First-principles data

Within CCSD(T)//ωB97X-D3(BJ), the MoCl3 + H⁻ channel of DEA to gaseous MoHCl3 (remark: not checked against measurements) is found to have a thermochemical threshold energy at 0 K of 1.68 eV. Within r2SCAN+rVV10, the band of the skeletal bend at C bonded to Mo and O (mixed with the skeletal bend at Mo bonded to five C and N; the lower in wavenumber of 2 such; one mode per cell) at the reacting site after the step Mo(CO)6 → Mo(CO)5* + CO on β-Si3N4(0001) with 6.0 NH2 and 6.0 NH per nm² (1.5 nm² cell) (remark: the product may have lower forms) is found to have a share of the named motion in the band of 61 %. the reaction Ru(dmpd)2(g) + 3/2 (CH3)3CNH2(g) → Ru(s) + 37/4 C2H4(g) + 3/2 HCN(g) (dmpd: 2,4-dimethylpentadienyl) was studied in ωB97M-V with measured sublimation enthalpies (remark: this method missed its lab check), where its reaction enthalpy at 298 K equals 7.34 eV. Cu (fcc) sigma-3 (111)[1-10] symmetric tilt grain boundary containing O (Γ = 1/0.66 atoms/nm²) was studied in GGA-PBEsol (remark: only its sign in r2SCAN was checked against measurements), where its Rice-Wang change in the work of separation per solute atom (negative if embrittling) (solute at its most stable site on either fracture surface) equals -1.93 eV. The etch step CH2F2(g) → CH2F (on 1 Si) + F (on 1 Si) (CH2F2 breaking its C-F bond) on clean silicon (100) surface with buckled dimers in a p(2×2) arrangement (1.18 nm² surface cell) was studied in transition-state theory on rev-vdW-DF2//r2SCAN+rVV10 (remark: not checked against measurements), where its log10 of the rate of crossing the barrier in s⁻¹ (from the gas at 1 Torr, per free site, 25 °C) equals 2.0, its log10 of the rate of crossing the barrier in s⁻¹ (from the gas at 1 Torr, per free site, 250 °C) equals 2.0, its log10 of the rate of crossing the barrier in s⁻¹ (from the gas at 1 Torr, per free site, 600 °C) equals 2.3, its log10 of the rate constant of crossing the barrier in s⁻¹ (from the adsorbed state, 25 °C) equals 9.1 and its log10 of the rate constant of crossing the barrier in s⁻¹ (from the adsorbed state, 250 °C) equals 10.5. 2H-WS2 (P63/mmc) with Ta on 12.5% of the W sites (2.3×10²¹ cm⁻³) (bulk layered crystal, periodic array of neutral dopants, at the undoped r2SCAN+rVV10 lattice, no spin-orbit coupling) was studied in TASK on r2SCAN+rVV10 geometries (remark: not checked against measurements), where its energy of the conduction valley at 0.25 of the way from K to H relative to the band edge (undoped host) equals 0.022 eV. Within r²SCAN, an O atom (bonded to 4 In; 2.58 Å from the defect) at an O vacancy (charge +2; the missing O was bonded to 2 In and 1 Ga; nearest metals Ga at 2.0 Å, In at 2.0 Å, In at 2.9 Å, In at 3.4 Å and Ga at 3.5 Å) in amorphous In-Ga-Zn oxide (In:Ga:Zn = 1:2:1) (remark: such values missed their lab check; a learned potential made the glass; includes a lasting rearrangement of the glass; the sign means little, as η is near 1) is found to have a quadrupole coupling C_Q of ¹⁷O of -3.46 MHz and a field-gradient asymmetry η of 0.90. Ru(0001) under a methylated silica monolayer that faces it with 2 metal-bound oxygens and 2 hydroxyl groups per Si8O12 cell (a proxy for a low-k dielectric) was studied in RPA (remark: not checked against measurements; an idealized interface; sensitive to the k-points), where its energy gained as the hydroxylated monolayer bonds to the metal and releases H2 (positive if favorable) equals 0.338 J/m². Rh(acac)2* + O* → Rh(CH3C(O)CHC(CH2)O)(acac)* + OH* on Rh(111) (acac: acetylacetonate) was studied in optB88-vdW//rev-vdW-DF2 (remark: this method puts whole depositions too far uphill), where its reaction energy (each species adsorbed separately) equals -0.10 eV. The reaction HF(g) → HF(surface, split or whole) on rearranged form of amorphous Al2O3 with F, after adsorbing 5.4 HF per nm² (1.11 nm² cell) was studied in r2SCAN+rVV10 (remark: not checked against measurements; a rebuilt layer, which a real surface needn't reach; one patch of a glass that a learned potential made), where its mean reaction energy (from zero up to this coverage) equals -1.46 eV and its mean reaction energy (from 3.6 per nm² up to this coverage) equals -1.41 eV. The reaction Cu* + WF6(g) → [1 W in Cu's place, with 4 F adsorbed]* + CuF2(g) at a top Cu atom (originally bonded to 3 O) on clean CuO(111) surface (1.39 nm² surface cell) was studied in RPBE//r2SCAN+rVV10 (remark: not checked against measurements; its electronic state is in doubt; r2SCAN+rVV10 distorts this crystal's cell), where its reaction energy of the conversion equals 0.97 eV. An In atom (bonded to 5 O; to 6 O without the defect; 2.49 Å from the defect) at an O vacancy (charge 0; the missing O was bonded to 2 In, 1 Ga and 1 Zn; nearest metals Ga at 1.7 Å, Zn at 1.7 Å, In at 2.5 Å, In at 3.0 Å and Ga at 3.5 Å) in amorphous In-Ga-Zn-O (In:Ga:Zn = 5:1:3) was studied in r²SCAN (remark: such values missed their lab check, which had only other elements; a learned potential made the glass), where its quadrupole coupling C_Q of ¹¹⁵In equals -153 MHz and its field-gradient asymmetry η equals 0.73. the gas-phase dissociative ionization e⁻ + ZnEt2 → ZnEt⁺ + C2H5 + 2 e⁻ was studied in r2SCAN-D4//ωB97X-D3(BJ) (remark: not checked against measurements), where its thermochemical threshold energy at 0 K equals 9.64 eV. Within HSE, the complex formed by a vacancy on the In sublattice and substitutional W on the In site in monoclinic ZnGaInO4 (P2/m) (Ga and Zn ordered in rows, charge +2, spin 1, on the In site with 6 O at a mean 2.19 Å and the In site with 6 O at a mean 2.19 Å, about C2 symmetry, nucleus: Zn with 5 O at 1.95 to 2.18 Å, 2.04 Å from the atom with the most spin, mean of 2 alike) (remark: the isotropic part lacks core polarization) is found to have an isotropic ⁶⁷Zn hyperfine coupling a of -10.1 MHz and an axial ⁶⁷Zn hyperfine coupling b (A∥ = a + 2b) of 1.27 MHz. Within a collision-limit estimate on PBE0-D3(BJ), the gas-phase reaction Cr(CO)5(NCMe) → Cr(CO)4(NCMe) + CO (NCMe: acetonitrile) (remark: not checked against measurements) is found to have a log10 of an upper bound on the high-pressure rate constant in s⁻¹ (200 °C) of 1.0, a log10 of an upper bound on the high-pressure rate constant in s⁻¹ (300 °C) of 4.2 and a log10 of an upper bound on the high-pressure rate constant in s⁻¹ (400 °C) of 6.4. Within ωB97M-V//ωB97X-D3(BJ), the electron-induced heterolysis Mo(CO)2(NO) → Mo(CO)2⁺ + NO⁻ in the gas phase (remark: not checked against measurements; unsure, as CCSD(T) disagrees) is found to have a thermochemical threshold energy at 0 K of 8.96 eV. A Ga atom (bonded to 3 Cl, and to O of the surface) of intact adsorbed GaCl3 on amorphous SiO2 with 4.1 OH per nm² (coverage 0.69 per nm²) was studied in HSE06 ΔSCF on r2SCAN+rVV10 geometries (remark: its lab check passed, but had no case like this; one small patch, and a learned potential made the glass; the surface is metastable, as it has a lower form; its calibration, in a metal, may not carry over), where its core-level Ga 2p3/2 binding energy (from the vacuum level of the adsorbate-free surface, calibrated to one measured line) equals 1124.47 eV. D022 Ga3Ta was studied in r2SCAN + Boltzmann transport with electron-phonon scattering (remark: this method missed its lab check on Hall coefficients for a constant mean free path), where its ordinary weak-field Hall coefficient at 295 K (negative if electron-like) (field along a) equals -17.6 ×10⁻¹⁰ m³/C, its ordinary weak-field Hall coefficient at 295 K (negative if electron-like) (field along c) equals 68.0 ×10⁻¹⁰ m³/C, its ordinary weak-field Hall coefficient at 295 K (negative if electron-like) (averaged over directions) equals 10.9 ×10⁻¹⁰ m³/C and its phonon-limited Hall mobility at 295 K (from the means over directions) equals 40 cm²/(V s). the ligand exchange reaction [Pt(NH3)(H2O)3]²⁺ + NH3 → [Pt(NH3)2(H2O)2]²⁺ + H2O in water was studied in PBE0-D3(BJ)/SMD//B3LYP-D4 with 12 explicit outer waters (remark: the same calculation in ωB97M-V/SMD missed its lab check; the method's mean absolute error on like measurements is 2.2 log units), where its log10 of the binding constant at 25 °C equals 11.7. Within r2SCAN+rVV10, cation-anion co-doped bulk Al0.67Sc0.33N in the graphite-like hexagonal phase (sheets held planar, Ca replacing 8.33% of cations and O replacing 8.33% of anions) (no applied stress, one SQS realization with cell contents Al28Sc16Ca4N44O4) is found to have a volume per cation site of 22.81 Å³ and a c/a ratio of 1.258. Within rev-vdW-DF2, *MoO(NH3)Cl → *MoOCl + *NH3 on β-Mo2N(001) (Mo/N-terminated) is found to have a Mo-N distance in the transition state (breaking bond) of 2.67 Å, a magnitude of the transition state's imaginary frequency (rigid slab) of 158 cm-1, a net Bader charge on the adsorbate in the transition state of -0.65 e and a zero-point correction to the forward barrier of -0.05 eV. gas-phase negative ion formation via e⁻ + GeH2Cl2 → GeH2Cl⁻ + Cl was studied in PBE0-D3(BJ)//ωB97X-D3(BJ) (remark: not checked against measurements), where its thermochemical threshold energy at 0 K equals 1.80 eV. gaseous SiHCl (name: chlorosilylene) was studied in binary-encounter-Bethe (BEB) theory on Hartree-Fock orbitals with an ωB97M-V threshold (remark: not checked against measurements), where its total electron-impact ionization cross section at 70 eV equals 7.14 Å², its total electron-impact ionization cross section at 100 eV equals 6.65 Å², its total electron-impact ionization cross section at 200 eV equals 4.93 Å², its total electron-impact ionization cross section at 500 eV equals 2.74 Å² and its total electron-impact ionization cross section at 1000 eV equals 1.62 Å². the Cl dopant at the O site of amorphous Ga-Zn-O with cation ratio Ga:Zn = 2:1 (O site, d(Ga–O) = 1.82, 1.84 Å and d(Zn–O) = 1.95 Å in the defect-free cell) was studied in HISS (remark: a learned potential made the glass; not checked against measurements; one site in one model; includes a lasting rearrangement of the glass), where its transition level below conduction band (+1/-1) equals -0.22 eV.